First-principles data

Sn3Pt2Se10 (P-3m1) / SevenNet-l3i5 (machine-learned potential) (remark: doubtful: it includes the strain energy of another functional's geometry) / formation energy per atom -0.3 eV/atom
CrB<sub>3</sub> (#166), constrained to the WB<sub>3</sub> lattice / r²SCAN (remark: doubtful: the average over energy may be far from the value at the Fermi level itself, and can even change the other way) / electronic density of states near the Fermi level (within about 0.2 eV) 0.424 states/eV per atom
Y3PdNiCuIn3 (P-6) / WC / computed electronic band gap 0.0 eV
Ti<sub>2</sub>YLiO<sub>6</sub> (#146) / PET-MAD-S 1.6 (machine-learned potential) / V/N 11 Å³ per atom
WYF<sub>6</sub> (#225), biaxial ε<sub>∥</sub> = +1%, (001) plane / SCAN+rVV10 / electronic density of states near the Fermi level (within about 0.2 eV) 1.727 states/eV per atom
Np (#129), biaxial ε<sub>∥</sub> = +3.6%, (001) plane / HSE06 (remark: without LO-TO splitting) / highest Γ-point phonon frequency 120 cm-1
FeSi (#221), -1.5% uniaxial deformation along [001] / PBEsol+DMFT / largest persistent d-electron local moment in the paramagnet 0.103 μB / largest instantaneous d-electron local moment 1.547 μB / quasiparticle mass enhancement 1/Z 1.291
AlPd<sub>2</sub>Pt (#123), constrained to the PtPd<sub>2</sub>In lattice / rMS-RPBEl / electronic density of states near the Fermi level (within about 0.2 eV) 0.832 states/eV per atom / average Fermi velocity 3.421 10⁵ m/s
CuNiCo<sub>2</sub> (#99) / EAM (force field) (remark: without LO-TO splitting) / highest Γ-point phonon frequency 310 cm-1
TiHf<sub>2</sub>Se<sub>3</sub>Te<sub>3</sub> (#156) / HSE06+D3(BJ) / computed electronic band gap 0.0 eV
CSc<sub>2</sub> (#164) / PBEsol / V/N 18 Å³ per atom
PbIn<sub>4</sub>Ge<sub>3</sub>Te<sub>4</sub> (#6), biaxial ε<sub>∥</sub> = +0.75%, (001) plane / r2SCAN+D3(BJ) / E(ε) − E(0) 0.913 meV atom⁻¹ / half-trace of the in-plane stress tensor (compression negative) 0.481 GPa